First-principles data

Formula & Case & Method & net Bader charge on O in the ground state [e] & Bader charge difference Δq of O (defective minus pristine crystal) [e] \\
\hline
α-quartz SiO$_{2}$ & S-on-O substitution paired with a Si vacancy, charge +2, atom: O with 3 Si at 1.77 to 1.82 Å, 1.8 Å from the defect & DFT (r2SCAN) & -1.65 & -0.03 \\